Simulation summary

With PET-OMat-S (machine-learned potential), we obtain for a Cu_{In}^0 center (10-fold site) in CuIn2 (I41/acd) (In-rich limit, 24-atom supercell) a formation energy of 0.8 eV.

With PET-OMat-S (machine-learned potential), we obtain for IrPd2Sn4 (R-3m) an elastic constant C44 of 42.58 GPa, a Poisson's ratio (Hill average) of 0.356, a longitudinal speed of sound in a polycrystal of 3.692 km/s, a transverse speed of sound in a polycrystal of 1.747 km/s and an elastic Debye temperature of 210.3 K.

Calculations on a Mn_{Al}^0 center in Mn4AlGe (Pmc21) (24-atom host supercell, chemical potentials taken from the elemental phases) with HSE06 hybrid DFT (remark: doubtful: it includes the strain energy of another functional's geometry) yield a formation energy of 1.3 eV.

Calculations on a (001) film of MnAsSe (about 8 Å thick (on the ordered crystal's own axes)) with v2-sregTM (remark: doubtful) yield a calculated band gap of 0.0 eV.

Calculations on the Hf2N2Se(100) surface (Immm) (film 3.6 angstroms in thickness) with r2SCAN meta-GGA yield a calculated smallest direct gap of 1.804 eV.

Calculations on the TiNb2B2(100) surface (P4/mbm) (film 12.2 angstroms in thickness) with DFT (PBEsol) yield a surface energy of 3.4 J/m².

Calculations on the CsNaPH(11-20) surface (P3m1) (film 20.3 angstroms in thickness) with HSE06 hybrid DFT yield a calculated band gap of 1.6 eV.

With r2SCAN+SOC, we obtain for a V_{C}^0 center in Ti2Nb3CN4 (P-6m2) (40-atom host supercell, chemical potentials taken from the elemental phases) (remark: doubtful: it includes the strain energy of another functional's geometry) a formation energy of 0.8 eV.

Calculations on Co4NiPd3 (P-6m2) with DFT (PBEsol) yield a net magnetic moment of 1.1 μB per atom.

Calculations on the Sr2FeNbO6(010) surface (P21/c) (film 5.6 angstroms in thickness) with HISS (remark: not the ground state) yield a largest spin moment on one atom of 3.973 μB.

Calculations on MnCoSi2 (C2/m) with HSE06 hybrid DFT yield an elastic Debye temperature of 618.9 K.

Calculations on the Sr2Cu3Al6(10-10) surface (P-62m) (film 6.7 angstroms in thickness) with rev-vdW-DF2 (remark: doubtful) yield a density of states within about 0.2 eV of the Fermi level of 0.420 states/eV per atom.

Calculations on a V_{O}^0 center (next to 2 Bi) in Ba4FeBi3O12 (Im-3m) (40-site supercell) with r2SCAN meta-GGA yield a mean outward shift of the defect site's first shell of neighbours of -0.042 Å and a largest shift of a host atom of 0.100 Å.

Calculations on Y2Ni3 (Cmce) with DFT (PBEsol) (remark: without LO-TO splitting) yield a highest zone-center phonon frequency of 281 cm⁻¹.

Calculations on the (100) surface of Zr2Ge (I4/mmm) (5.8 Å film) with r2SCAN+rVV10 yield a work function of 3.6 eV.

With HSE06 hybrid DFT, we obtain for an As_{Ga} center in chalcopyrite CuGaSe2 (on 1 of 8 sublattice sites) a calculated widest gap near the Fermi level of 1.121 eV and a calculated gap between filled and empty levels of 1.121 eV. When undoped CuGaSe2 (chalcopyrite, I-42d) is measured, the band gap is 1.68 eV (300 K).

Calculations on HgZn2SSe2 (I-4m2) with DFT (PBEsol) (remark: without LO-TO splitting) yield a highest zone-center phonon frequency of 281 cm⁻¹.

With r2SCAN-L, we obtain for a Ti_{i}^0 center in Ti2S3 (P-31c) (40-site supercell) a density of states within about 0.4 eV of the Fermi level of 0.745 states/eV per atom.

Calculations on the Mn5Fe2Ni3(110) surface (Cmmm) (film 9.3 angstroms in thickness) with HSE06 hybrid DFT yield a net magnetic moment of 2.8 μB per atom.

Calculations on the (100) surface of RbGdTe4 (P4/nbm) (6.8 Å film) with HSEsol yield a largest spin moment on one atom of 7.093 μB.

Calculations on a Li_{Ta} center (6-fold site) in epsilon-TaN (P-62m) (on 1 of 18 sublattice sites) with optPBE-vdW (remark: doubtful: it includes the strain energy of another functional's geometry) yield a substitution energy of 1.2 eV.

With r2SCAN meta-GGA, we obtain for a Ni_{Cu} center in Heusler TiCu2Al (on 1 of 16 sublattice sites) a density of states within about 0.4 eV of the Fermi level of 0.390 states/eV per atom.

Calculations on Cr23C6 (Fm-3m) with HSE03 yield a density of states within about 0.4 eV of the Fermi level of 0.562 states/eV per atom.

With r2SCAN+rVV10, we obtain for Co8NiPt2 (Cm) (remark: doubtful: it includes the strain energy of another functional's geometry) a formation energy of -0.1 eV per atom.

With HSE06 hybrid DFT, we obtain for Ga substituting for Hg in HgZn2Te3 (C2) (1 in 4) a calculated widest gap near the Fermi level of 0.381 eV and a calculated gap between filled and empty levels of 0.000 eV.

With PBEsol+DMFT, we obtain for the Sc3NiGa3Ge2(10-10) surface (P-62m) (film 5.7 angstroms in thickness) a calculated band gap of 0.0 eV.

Calculations on a neutral Li vacancy in LiVN2 (I-42d) (40-atom cell, from the pure elements) with SevenNet-0 (machine-learned potential) yield a formation energy of 2.5 eV.

With r2SCAN+D3(BJ)-ATM, we obtain for P substituting for S (site 2 of 3) in La3CuGeS7 (P63) (1 in 14) a net spin moment of the cell of 1 μB and a largest spin moment on one atom of 0.283 μB.

Calculations on a V_{Y}^0 center (site 3 of 3) in Y5CS5 (P-1) (33-atom host supercell, chemical potentials taken from the elemental phases) with r2SCAN meta-GGA yield a formation energy of 4.2 eV.

Calculations on the ScCuOS(100) surface (P4/nmm) (film 12.6 angstroms in thickness) with DFT-LDA yield a calculated smallest direct gap of 1.383 eV.

With r2SCAN+rVV10, we obtain for a Sb_{V} center in K2NiF4-type Sr2VO4 (on 1 of 5 sublattice sites) a density of states within about 0.4 eV of the Fermi level of 0.151 states/eV per atom, a spin polarisation near the Fermi level of 99.27 %, a net spin moment of the cell of 5 μB and a largest spin moment on one atom of 1.018 μB.

With r2SCAN meta-GGA, we obtain for Cd6ZnS7 (F222) a lattice constant a of 5.787 Å, a lattice constant b of 5.788 Å and a lattice constant c of 40.92 Å.